Calculated properties

According to PBEsol, the band of the antisymmetric stretch of H bonded to two Si (one mode per cell) at the reacting site after the step SiH2CH3* → SiH* + CH4(g) (at two bonded surface atoms (Si-SiH2CH3 and Si-H)) on otherwise H-terminated Si(110) (1.3 nm² cell) (remark: the product may have lower forms) has an ω_harm of 1555 cm^-1.
At the PBEsol level, the band of the rock of CH3 bonded to Si (mixed with the bend of OH bonded to two Al; the highest in wavenumber of 3 such; 3 modes per cell) at the reacting site after the step O-H* + SiMe3Cl → O-SiMe3* + HCl on hydroxylated α-Al2O3(0001), with 15.3 bridging OH per nm² (1.4 nm² cell) (remark: such values missed their lab check in r2SCAN+rVV10; the product may have lower forms) shows an intensity-weighted ⟨ν̃_harm⟩ of 812 cm^-1.
At the ωB97X-D3(BJ) level, gaseous RuHCl2⁻ (triplet, anion of: dichlorohydridoruthenium) shows a harmonic vibrational frequency of mode 1 of 6 (ascending order) of 106 cm^-1, a harmonic vibrational frequency of mode 2 of 6 (ascending order) of 109 cm^-1, a harmonic vibrational frequency of mode 3 of 6 (ascending order) of 288 cm^-1, a harmonic vibrational frequency of mode 4 of 6 (ascending order) of 336 cm^-1, a harmonic vibrational frequency of mode 5 of 6 (ascending order) of 527 cm^-1 and a harmonic vibrational frequency of mode 6 of 6 (ascending order) of 2134 cm^-1.
According to PBEsol at r²SCAN's lattice, the complex formed by a vacancy on the O sublattice and a H interstitial defect in ordered Hf0.5Zr0.5O2 (Pc) (polar orthorhombic phase, Hf and Zr in alternate (001) planes, charge -3, at a 3-fold site of O, C1 symmetry, local vibrational mode: the 2nd highest of 3) has a harmonic mode frequency ω (96-site supercell, Brillouin zone sampled at one point) of 1128 cm^-1.
At the rev-vdW-DF2 level, the band of the O-H stretch of OH bonded to Hf and Si (one mode per cell) at the reacting site after the step Hf-O-H* + SiH3(NiPr2) → Hf-O-SiH3* + HNiPr2 (earlier: HfCl4 binds at O-H and loses Cl as HCl, then H2O replaces the grafted group's Cl with OH, releasing HCl (three times)) on (101)-oriented alpha-cristobalite SiO2 with 4.9 Q3 Si-OH surface sites per nm² (1.6 nm² cell) (remark: such values missed their lab check in r2SCAN+rVV10; the product may have lower forms) shows an ω_harm of 3575 cm^-1.
At the HSE06 at r²SCAN's lattice level, Ba on Hf's site next to C on O's site in monoclinic HfO2 (P21/c) (charge +2, at a 3-fold site of O, C1 symmetry, local vibrational mode: the 3rd highest of 3) (remark: its lab check passed, but had no case like this; the structure may be metastable in r2SCAN; may lie within the host's longitudinal optical band) shows a harmonic vibrational wavenumber of 865 cm^-1.
At the HSE06 at r²SCAN's lattice level, the complex formed by a Nb dopant on a Zr site and a H interstitial defect in monoclinic ZrO2 (charge -1, C1 symmetry, local vibrational mode: the 2nd highest of 3) shows a harmonic vibrational wavenumber of 1230 cm^-1.
At the HSE06 at r²SCAN's lattice level, Si on Y's site next to a vacancy of Y in cubic Y2O3 (Ia-3) (charge -2, C1 symmetry, local vibrational mode: the 2nd highest of 4, mainly a stretch of O-Si) (remark: its lab check passed, but had no case like this) shows a harmonic vibrational wavenumber of 779 cm^-1.
According to ωB97X-D3(BJ), gaseous SnOBr⁻ (singlet, anion of: bromooxotin) has a harmonic vibrational frequency of mode 1 of 3 (ascending order) of 134 cm^-1, a harmonic vibrational frequency of mode 2 of 3 (ascending order) of 186 cm^-1 and a harmonic vibrational frequency of mode 3 of 3 (ascending order) of 813 cm^-1.
At the RPBE at r²SCAN's lattice level, the complex formed by a Ga dopant on an In site and a N dopant on an O site in bixbyite In2O3 (charge -1, C1 symmetry, local vibrational mode: the only one) (remark: its lab check passed, but had no case like this) shows a harmonic vibrational wavenumber of 690 cm^-1.
According to ωB97X-D3(BJ), gaseous MnBr3⁺ (sextet, rearranged, cation of: manganese tribromide) has a harmonic vibrational frequency of mode 1 of 6 (ascending order) of 23 cm^-1, a harmonic vibrational frequency of mode 2 of 6 (ascending order) of 37 cm^-1, a harmonic vibrational frequency of mode 3 of 6 (ascending order) of 100 cm^-1, a harmonic vibrational frequency of mode 4 of 6 (ascending order) of 133 cm^-1, a harmonic vibrational frequency of mode 5 of 6 (ascending order) of 336 cm^-1 and a harmonic vibrational frequency of mode 6 of 6 (ascending order) of 386 cm^-1.
At the HSE06 at r²SCAN's lattice level, the complex formed by a H interstitial defect and the N self-interstitial in w-AlN (charge 0, C1 symmetry, local vibrational mode: the highest of 4, mainly a stretch of N-H) shows a harmonic vibrational wavenumber of 3336 cm^-1.
According to RPBE at r²SCAN's lattice, a C dopant on an O site in B4 ZnO (charge 0, Cs symmetry, local vibrational mode: the only one) (remark: its lab check passed, but had no case like this; may lie within the host's longitudinal optical band) has a harmonic mode frequency ω (72-site supercell, Brillouin zone sampled at one point) of 614 cm^-1.
According to RPBE at r²SCAN's lattice, interstitial O next to interstitial O in InGaZnO4 (P2/m) (Ga and Zn ordered in rows, charge -2, C1 symmetry, local vibrational mode: the 2nd highest of 2) (remark: its lab check passed, but had no case like this; the structure may be metastable in r2SCAN; may depend on the cell's size and k-points) has a harmonic vibrational wavenumber of 786 cm^-1.
At the HSE06 at r²SCAN's lattice level, the complex formed by a vacancy on the O sublattice and a H interstitial defect in rutile TiO2 (P42/mnm) (charge +1, C2v symmetry, local vibrational mode: the 2nd highest of 2) (remark: the perfect host has unstable modes in r2SCAN; the H fills the vacancy) shows a harmonic mode frequency ω (78-site supercell, Brillouin zone sampled at one point) of 1010 cm^-1.
At the r2SCAN level, an O dopant on an As site in CuAu-type In0.5Ga0.5As (In and Ga in alternate (001) planes (the real alloy is mostly random), charge +1, Cs symmetry, local vibrational mode: the 2nd highest of 2) shows a harmonic vibrational wavenumber of 387 cm^-1, a harmonic mode frequency ω (64-site supercell, Brillouin zone sampled at one point) of 389 cm^-1 and a harmonic wavenumber after ¹⁶O → ¹⁸O isotopic substitution of the defect's oxygen of 366 cm^-1.
According to PBEsol at r²SCAN's lattice, the complex formed by a Mg dopant on an Al site and a N dopant on an O site in rhombohedral LaAlO3 (charge +3, C1 symmetry, local vibrational mode: the highest of 2 found about its light atoms, mainly a stretch of O-N) (remark: its lab check passed, but had no case like this; the defect has a further local mode, which wasn't calculated) has a harmonic vibrational wavenumber of 1078 cm^-1.
At the ωB97X-D3(BJ) level, gaseous P(O)H2⁻ (singlet, anion of: dihydridooxophosphorus) shows a harmonic vibrational frequency of mode 1 of 6 (ascending order) of 898 cm^-1, a harmonic vibrational frequency of mode 2 of 6 (ascending order) of 970 cm^-1, a harmonic vibrational frequency of mode 3 of 6 (ascending order) of 1047 cm^-1, a harmonic vibrational frequency of mode 4 of 6 (ascending order) of 1120 cm^-1, a harmonic vibrational frequency of mode 5 of 6 (ascending order) of 2019 cm^-1 and a harmonic vibrational frequency of mode 6 of 6 (ascending order) of 2042 cm^-1.
At the r²SCAN+rVV10 level, the band of the antisymmetric deformation of CH3 bonded to C (2 modes per cell) at the reacting site after the step N-H* + Si(nPr)Cl3 → N-Si(nPr)Cl2* + HCl on β-Si3N4(0001) covered with NH2 (6.0 nm⁻²) and NH (6.0 nm⁻²) (1.5 nm² cell) (remark: such values missed their lab check in r2SCAN+rVV10; the product may have lower forms) shows an intensity-weighted ⟨ν̃_harm⟩ of 1484 cm^-1 and a harmonic band position after H → D exchange of 1065 cm^-1.
At the ωB97X-D3(BJ) level, gaseous Rh(CO)⁺ (triplet, cation of: carbonylrhodium) shows a harmonic vibrational frequency of mode 1 of 4 (ascending order) of 305 cm^-1, a harmonic vibrational frequency of mode 2 of 4 (ascending order) of 307 cm^-1, a harmonic vibrational frequency of mode 3 of 4 (ascending order) of 349 cm^-1 and a harmonic vibrational frequency of mode 4 of 4 (ascending order) of 2304 cm^-1.
At the r²SCAN+rVV10 level, the band of the antisymmetric P-H stretch of PH2 bonded to P (one mode per cell) at the reacting site after the step PH3(g) + H* → PH2* + H2(g) (at a surface P atom; with one H on each dimer) on H-covered In0.5Ga0.5P(001)-2×2 (1.3 nm² cell) (remark: the product may have lower forms) shows an ω_harm of 2377 cm^-1, a Morse-estimated fundamental ν_01 of 2286 cm^-1 and a harmonic band position after H → D exchange of 1710 cm^-1.
According to r²SCAN+rVV10, the band of the Ge-H stretch of GeH bonded to three Ge (one mode per cell) at the reacting site before the step O-H* + MoO2Cl2 → O-MoO2Cl* + HCl on Ge(100)-(2×1), with one OH and one H on each dimer, and every OH on the same side of the row (1.3 nm² cell) has an ω_harm of 2069 cm^-1, a Morse-estimated fundamental ν_01 of 1989 cm^-1 and a harmonic band position after H → D exchange of 1473 cm^-1.
According to RPBE at r²SCAN's lattice, the complex formed by a Be dopant on a Ga site and an O dopant on a N site in wurtzite GaN (charge 0, C3v symmetry, local vibrational mode: the 3rd highest of 4, 2-fold degenerate, in a phonon gap) (remark: its lab check passed, but had no case like this) has a harmonic vibrational wavenumber of 443 cm^-1.
According to PBEsol, the band of the O-H stretch of weakly hydrogen-bonded OH bonded to Sn (6 modes per cell) on hydroxylated rutile SnO2(110), with 4.7 terminal OH and 4.7 bridging OH per nm² (1.3 nm² cell) (remark: such values missed their lab check in r2SCAN+rVV10) has an intensity-weighted ⟨ν̃_harm⟩ of 3569 cm^-1.